At the r2SCAN level, CoNi2 (Immm) shows a mean on site force constant (Co) of 160 N/m and a mean on site force constant (Ni) of 165 N/m. At the r²SCAN+rVV10 level, MgZn2Te3 (Cc) shows a mean on site force constant (Mg) of 85 N/m, a mean on site force constant (Zn) of 84 N/m and a mean on site force constant (Te) of 114 N/m.